Simulation summary

formula & space group & case & theory & result & observed \\
\hline
Ba$_2$TiSnO$_6$ & Pmm2 & at 12 GPa & PET-MAD-S 1.6+D3(BJ) (machine-learned potential) & volume 13 Å³ per atom & - \\
PtPd$_2$IrSi$_4$ & Pm & - & MACE-MPA-0 (machine-learned potential) & Hill shear modulus 72.03 GPa; polycrystalline Young's modulus (Hill) 189.1 GPa & - \\
CuZr & R-3m & - & GGA-PBE & near-Fermi-level density of states (DOS, window half-width ≈ 0.2 eV) 1.044 states/eV per atom; Fermi velocity averaged over the Fermi surface 3.984 10⁵ m/s & - \\
InGaSb$_2$ & P3m1 & +1% biaxial strain in the (0001) plane & GGA-PBEsol & volume 32 Å³ per atom & - \\
WC-type NbN & - & - & GGA-PBEsol & theoretical density 8.380 g/cm3; mean nearest-neighbour distance 2.212 Å; unit-cell parameter a 2.929 Å; unit cell dimension c 2.851 Å; mean Nb-site bond distance (CN = 6) 2.212 Å & a = 2.95, c = 2.772 Å (WC type, N-deficient, NbN0.80-NbN0.90); NbN (cubic, Fm-3m): density 8.47 g/cm³ (298 K) \\
GeSi$_2$N$_4$ & P2$_1$/m & +1% biaxial strain in the (001) plane & SevenNet-0 (machine-learned potential) & energy relative to the unstrained structure 2.553 meV atom⁻¹; average of the two in-plane principal stresses (tension taken as positive) 3.614 GPa & - \\
L10 NiCu & P4/mmm & +4.5% biaxial strain in the (100) plane & LDA & Fermi velocity averaged over the Fermi surface 2.886 10⁵ m/s; energy relative to the unstrained structure 46.25 meV atom⁻¹; average of the two in-plane principal stresses (tension taken as positive) 14.63 GPa & - \\
ZrNbNO$_3$ & P2$_1$ & - & SCAN & calculated band-gap energy 2.8 eV & - \\